First-principles data

[HSE06 hybrid DFT] wurtzite ZnO, point defect Pt_Zn, charge +1, spin 1/2, about Cs symmetry, nucleus: Zn with 4 O at 1.96 to 1.97 Å, 3.51 Å from the atom with the most spin, mean of 2 alike: quadrupole coupling constant of ⁶⁷Zn = 3.52 MHz, η = 0.89, spin density integrated over the atom's Voronoi cell = 0.004 electrons, d-projected spin magnetization within the atom's PAW sphere = 0.004 electrons